First-principles data

| Crystal | Space group | Case | Functional | Formation energy [eV] |
|---|---|---|---|---|
| NdMg2Pd9 intermetallic | P4/mmm, no. 123 | neutral vacant Nd site (VNd), under neodymium-rich conditions | r²SCAN | 4.63 |
| Bi2O2(SO4) | C2/c, no. 15 | neutral vacant Bi site (VBi), under bismuth-rich conditions | r²SCAN | 6.21 |
| RuP3O9 | P-1, no. 2 | neutral vacant P site (VP), P-rich chemical potentials, position 2i, (x, y, z) = (0.24, 0.31, 0.23) | r²SCAN | 7.61 |
| CuTe2 (copper ditelluride) | Pa-3, no. 205 | neutral vacant Cu site (VCu), under copper-rich conditions | r²SCAN | 0.57 |